DFT results

formula	symmetry	system	functional	magnetic moment of Mo [μB]
W	Im-3m	solute Mo on the (110) surface, unreconstructed, with the step along [1-11], on the vicinal (5 4 -1) surface with terraces 11.6 Å wide, one Mo per 8.2 Å of step, with Mo in place of a step-edge W atom	RPBE on rescaled PBEsol geometries	0.0